Calculated properties

According to HSE06, the Si<sub>Mg</sub> defect in ordered Mg<sub>0.125</sub>Zn<sub>0.875</sub>Se (F-43m) (an ordered alloy) has a shortest Si–Se bond length, q = +2 of 2.31 Å, a displacement of Si from the lattice site in charge state +2 of 0.00 Å, a shortest Si–Se bond length, q = 0 of 2.42 Å and a displacement of Si from the lattice site in charge state 0 of 1.56 Å.